First-principles data

r2SCAN+D3(BJ) predicts that trigonal Zr₃S₂Se₂Te₂ (space group P3m1) (P3m1 order with 26% unlike pairs) (remark: doubtful: a label or description may not fit the structure that was computed) has an energy relative to the P3m1 order with 16% unlike pairs of -22.68 meV/atom.